Simulation summary

Compound; Space group; Case; Theory; Hf QTAIM charge (single atom, 2.5 Å from the defect centre, lower-valued of 2 site types there) [e]; Bader charge on a single Hf atom at 2.5 Å from the defect centre, the higher of 2 distinct values there [e]; net Bader charge of one oxygen atom located 2.6 Å from the centre of the defect [e]; net Bader charge of one hafnium atom located 2.7 Å from the centre of the defect [e]; O QTAIM charge (single atom, 2.7 Å from the defect centre, lower-valued of 2 site types there) [e]; Bader charge on a single O atom at 2.7 Å from the defect centre, the higher of 2 distinct values there [e]
monoclinic hafnia; P2_1/c; substitutional Br impurity at the O site (BrO), -1 charge state, on the oxygen site with 3 hafnium neighbors between 2.04 and 2.14 Å; DFT-r2SCAN; 2.15; 2.55; -1.29; 2.58; -1.37; -1.30